PBEsol0 gives ordered Ge₀.₇₅Si₀.₂₅ (space group P3m1, no. 156) a calculated VBM–CBM gap of 1.20 eV.